Compound	Symmetry	Method	Result
monoclinic PtPdSr2H8	C2/m, monoclinic	RPA@r²SCAN	ΔHf -0.46 eV per atom
tetragonal Sn2NiBaGe	I4mm, tetragonal	DFT-PBEsol	bulk modulus 69 GPa